According to DD-r2SCAN, interstitial Ir in wurtzite GaN in P63mc (in its lowest form at each charge) (remark: not checked against measurements) has a minimum principal component of the elastic dipole tensor, charge state +3, Fermi level at the valence band maximum (positive for expansion) of 9.8 eV, an elastic dipole P_mid (intermediate eigenvalue, positive for outward expansion of the crystal), charge +3, EF = VBM of 26.7 eV and a P1 in the +3 charge state for EF = Ev (elastic dipole principal values ordered P1 ≥ P2 ≥ P3, positive for dilatation of the crystal) of 26.7 eV.
At the HSE06 on r2SCAN+rVV10 geometries level, a polar o-phase (Pca21) HfO₂ (001) film with 6 layers of metal ions and vacuum on both sides (polar axis: c, positive face: 2 F⁻ added per cell, negative face: 2 × (O → F) per cell, cell area: 26 Å², face labels: by as-cut polarization) (remark: not checked against measurements) shows a polymorph energy of the bulk from which the slab was cut, measured from the monoclinic (P21/c) bulk of 72.4 meV per cation.
According to ωB97M-V//r2SCAN+rVV10, B₂H₆ on a β-Si₃N₄(0001) substrate with OH and NH areal densities of 6.0 and 6.0 nm⁻², respectively (molecular adsorbate, areal density 0.67 nm⁻²) (remark: not checked against measurements; the surface is metastable, as it has a lower form) has a binding energy to the surface (negative if bound) of -0.33 eV.
According to r2SCAN ΔSCF on r2SCAN+rVV10 geometries, an O atom (bonded to H and C) of intact adsorbed EtCOOH on clean Ru(0001) surface (adsorbed at an areal density of 0.99/nm²) (remark: not checked against measurements) has a core-level O 1s binding-energy shift (relative to O bonded to H and C in gaseous EtCOOH, after adding the adsorbate-free surface's work function) of -1.75 eV, an initial-state part of the O 1s shift (relative to O bonded to H and C in gaseous EtCOOH, after adding the adsorbate-free surface's work function) of 1.32 eV and a final-state (screening) part of the O 1s shift (relative to O bonded to H and C in gaseous EtCOOH, after adding the adsorbate-free surface's work function) of -3.07 eV.